Crystal & Symmetry & System & Method & Surface energy γ [J/m^2] \\
\hline
Y$_{3}$CuSiSe$_{7}$(10$\bar{1}$0) surface & P6$_{3}$ & same facet, different termination & DFT (r2SCAN) & 0.6 \\
Sr$_{2}$MnAlO$_{5}$(110) surface & Ima2 & - & DFT (r2SCAN) & 1.2 \\
Mg$_{3}$Hf$_{5}$O$_{13}$(10$\bar{1}$) surface & P$\bar{1}$ & - & DFT (r2SCAN) & 1.4 \\
magnesium metavanadate(10$\bar{1}$) surface & C2/m & - & DFT (r2SCAN) & 0.6 \\
Ir15Ga16 & R-3m & (0001) surface & DFT (r2SCAN) & 1.2 \\
Sr$_{2}$Y$_{3}$Pd$_{9}$P$_{7}$(12$\bar{3}$1) surface & P$\bar{6}$ & - & r²SCAN+rVV10 & 1.3 \\
Hf$_{2}$AlN MAX phase(10$\bar{1}$0) surface & - & - & DFT (r2SCAN) & 1.7 \\
ZnWN$_{2}$(10$\bar{1}$7) surface & R3m & - & DFT (r2SCAN) & 2.1 \\